DFT results

| compound | symmetry | system | functional | vacancy-induced change in total magnetic moment [μB] |
|---|---|---|---|---|
| divanadium carbide | P3̄m1 | neutral v_C center | DFT-r2SCAN | 0.00 |
| CuIn₂AsTe₂ | I4̄m2 | neutral V_Cu center | r2SCAN+rVV10 | 0.00 |
| KAsSe2 | Cc | neutral Se vacancy | DFT-r2SCAN | 0.00 |
| MgZrN2 | P3m1 | neutral N vacancy | DFT-r2SCAN | 1 |